Calculated properties

compound & space group & case & theory & average volume per atom [Å³/atom] \\
\hline
MgZnO2 & R3m & -0.75% biaxial strain in the (0001) plane & rigid-ion Morse (force field) & 12 \\
Li2PtSb & F-43m & - & LDA & 15 \\
Sc2SeS & P4/mmm & - & GGA-PBEsol & 18 \\
AgCuSn & R3m & - & PET-MAD-S 1.6 (machine-learned potential) & 18 \\